Simulation summary

aqueous cleavage of the Si-C bond of Si(OH)3-C≡CH (a cluster model of a low-k film, as made or after a plasma) by HF2⁻, 3 extra explicit H2O, [etchant] = 1 M, associative pathway / r2SCAN-D4/SMD//B3LYP-D4 (remark: this method missed its lab check) / Gibbs free energy of the product complex relative to the separated reactants at 25 °C: -67.1 kJ mol⁻¹
attack of H3PO4(aq) that breaks the Si–N bond of Si(NH2)2(OH)-NHSiH3 (a cluster representing silicon nitride), 3 extra explicit H2O, [etchant] = 1 M, associative pathway / ωB97M-V/C-PCM//B3LYP-D4 (remark: this method missed its lab check) / Gibbs free energy of the product complex relative to the separated reactants at 25 °C: -87.5 kJ mol⁻¹